gaseous PhCOOH⁻, doublet, anion of: benzoic acid
functional: ωB97X-D3(BJ)
largest bond distance r(C–H): 1.098 Å